Calculated properties

[ωB97M-V/SMD//B3LYP-D4] first Si-N cleavage intermediate (silicon nitride cluster model Si(OH)₃-NHSiF₃, etchant HF, aqueous), 3 further explicit waters, etchant at 1 mol/L, associative path; at this point: adduct: Si-N Wiberg bond order (bond to the leaving group) = 0.67, intrinsic atomic orbital charge on the central Si = 1.89 e, intrinsic atomic orbital charge on the leaving N = -1.22 e, Si-F Wiberg bond order (new bond) = 0.44
[ωB97M-V/SMD//B3LYP-D4] third intermediate in the aqueous cleavage of the Si-N bond of Si(NH2)3-N(SiH3)2 (a cluster model of silicon nitride) by NH2OH (by its O), 3 further explicit waters, etchant at 1 mol/L, associative path; at this point: adduct: Si-N Wiberg bond order (bond to the leaving group) = 0.59, intrinsic atomic orbital charge on the central Si = 1.70 e, intrinsic atomic orbital charge on the leaving N = -1.32 e
[ωB97M-V/SMD//B3LYP-D4] second intermediate in the aqueous cleavage of the Si-N bond of Si(NH2)2(OH)-NHSiH3 (a cluster model of silicon nitride) by HF with HCl, 3 further explicit waters, etchant at 1 mol/L, its parts already together, associative path; at this point: adduct: Si-N Wiberg bond order (bond to the leaving group) = 0.67, intrinsic atomic orbital charge on the central Si = 1.81 e, intrinsic atomic orbital charge on the leaving N = -1.20 e, Si-F Wiberg bond order (new bond) = 0.49
[ωB97M-V/SMD//B3LYP-D4] intermediate 1 for Si-N scission in Si(NHSiH₃)₂F-NHSiH₃ (Si3N4 cluster model) by aqueous H₂PO₄⁻, 3 further explicit waters, etchant at 1 mol/L, associative path; at this point: adduct: Si-N Wiberg bond order (bond to the leaving group) = 0.71, intrinsic atomic orbital charge on the central Si = 1.77 e, intrinsic atomic orbital charge on the leaving N = -1.16 e, Si-O Wiberg bond order (new bond) = 0.44
[ωB97M-V/SMD//B3LYP-D4] third transition state in the aqueous cleavage of the Si-N bond of Si(OSiH3)2(NH2)-NHSiH3 (a cluster model of silicon oxynitride) by HF, 3 further explicit waters, etchant at 1 mol/L, associative path; at this point: 2 H transfers: Si-N Wiberg bond order (bond to the leaving group) = 0.55, intrinsic atomic orbital charge on the central Si = 1.80 e, intrinsic atomic orbital charge on the leaving N = -1.04 e
[ωB97M-V/SMD//B3LYP-D4] third intermediate in the aqueous cleavage of the Si-N bond of Si(NHSiH3)2F-NHSiH3 (a cluster model of silicon nitride) by water (helped by H2SO4), 3 further explicit waters, etchant at 1 mol/L, its parts already together, associative path; at this point: adduct: Si-N Wiberg bond order (bond to the leaving group) = 0.46, intrinsic atomic orbital charge on the central Si = 1.77 e, intrinsic atomic orbital charge on the leaving N = -0.91 e
[ωB97M-V/SMD//B3LYP-D4] second intermediate species in Si–N bond rupture via H₂SO₄ attack on Si(NH₂)₂F-NHSiH₃ (a molecular model of silicon nitride) in water, 3 further explicit waters, etchant at 1 mol/L, its parts already together, associative path; at this point: adduct: Si-N Wiberg bond order (bond to the leaving group) = 0.88, intrinsic atomic orbital charge on the central Si = 1.86 e, intrinsic atomic orbital charge on the leaving N = -1.17 e, Si-O Wiberg bond order (new bond) = 0.48
[ωB97M-V/SMD//B3LYP-D4] fifth transition state in the aqueous cleavage of the Si-N bond of Si(NH2)3-NHSi(NH2)3 (a cluster model of silicon nitride) by acid hydrolysis with H3O⁺, 3 further explicit waters, etchant at 1 mol/L, associative path; at this point: H transfer: Si-N Wiberg bond order (bond to the leaving group) = 0.53, intrinsic atomic orbital charge on the central Si = 1.74 e, intrinsic atomic orbital charge on the leaving N = -0.96 e
[ωB97M-V/SMD//B3LYP-D4] first transition state in the aqueous cleavage of the Si-N bond of Si(NH2)2-NH in the ring Si(NH2)2NH(SiH2NH) (a cluster model of silicon nitride) by HF, 3 further explicit waters, etchant at 1 mol/L, associative path; at this point: Si-F forms: Si-N Wiberg bond order (bond to the leaving group) = 0.78, intrinsic atomic orbital charge on the central Si = 1.75 e, intrinsic atomic orbital charge on the leaving N = -1.20 e, Si-F Wiberg bond order (forming bond) = 0.08
[ωB97M-V/SMD//B3LYP-D4] second intermediate that forms as water, with the help of H₃PO₄, splits the Si–N bond of the silicon nitride model cluster Si(NH₂)₃-NHSiH₃ in aqueous solution, 3 further explicit waters, etchant at 1 mol/L, associative path; at this point: adduct: Si-N Wiberg bond order (bond to the leaving group) = 0.80, intrinsic atomic orbital charge on the central Si = 1.74 e, intrinsic atomic orbital charge on the leaving N = -1.18 e, Si-O Wiberg bond order (new bond) = 0.41
[ωB97M-V/SMD//B3LYP-D4] the first intermediate in the aqueous cleavage of the Si-N bond of Si(OH)3-NH2 (a cluster model of silicon nitride) by NH2OH (by its O), 3 further explicit waters, etchant at 1 mol/L, associative path; at this point: adduct: Si-N Wiberg bond order (bond to the leaving group) = 0.41, intrinsic atomic orbital charge on the central Si = 1.81 e, intrinsic atomic orbital charge on the leaving N = -0.76 e
[ωB97M-V/SMD//B3LYP-D4] second intermediate in the aqueous cleavage of the Si-N bond of Si(NHSiH3)(OSiH3)(OH)-NHSiH3 (a cluster model of silicon oxynitride) by acid hydrolysis with H3O⁺, 3 further explicit waters, etchant at 1 mol/L, associative path; at this point: adduct: Si-N Wiberg bond order (bond to the leaving group) = 0.39, intrinsic atomic orbital charge on the central Si = 1.80 e, intrinsic atomic orbital charge on the leaving N = -0.93 e
[ωB97M-V/SMD//B3LYP-D4] second intermediate in the aqueous cleavage of the Si-N bond of Si(NH2)3-NH2 (a cluster model of silicon nitride) by F⁻, 3 further explicit waters, etchant at 1 mol/L, associative path; at this point: adduct: Si-N Wiberg bond order (bond to the leaving group) = 0.41, intrinsic atomic orbital charge on the central Si = 1.76 e, intrinsic atomic orbital charge on the leaving N = -0.79 e, Si-F Wiberg bond order (new bond) = 0.47
[ωB97M-V/SMD//B3LYP-D4] the second transition state in the aqueous cleavage of the Si-N bond of Si(OH)3-N(SiH3)2 (a cluster model of silicon nitride) by HF with HCl, 3 further explicit waters, etchant at 1 mol/L, its parts already together, associative path; at this point: Si-N breaks: Si-N Wiberg bond order (bond to the leaving group) = 0.22, intrinsic atomic orbital charge on the central Si = 1.94 e, intrinsic atomic orbital charge on the leaving N = -1.13 e
[ωB97M-V/SMD//B3LYP-D4] first transition structure for scission of the Si-N bond of Si(NH₂)₃-NHCH₃, a molecular model of SiCN, by the F⁻ ion in water, 3 further explicit waters, etchant at 1 mol/L, associative path; at this point: Si-F forms: Si-N Wiberg bond order (bond to the leaving group) = 0.68, intrinsic atomic orbital charge on the central Si = 1.72 e, intrinsic atomic orbital charge on the leaving N = -0.84 e, Si-F Wiberg bond order (forming bond) = 0.16
[ωB97M-V/SMD//B3LYP-D4] sixth transition state in the aqueous cleavage of the Si-N bond of Si(NH2)2F-NHSiH3 (a cluster model of silicon nitride) by NH3, 3 further explicit waters, etchant at 1 mol/L, associative path; at this point: Si-N breaks: Si-N Wiberg bond order (bond to the leaving group) = 0.18, intrinsic atomic orbital charge on the central Si = 1.78 e, intrinsic atomic orbital charge on the leaving N = -0.97 e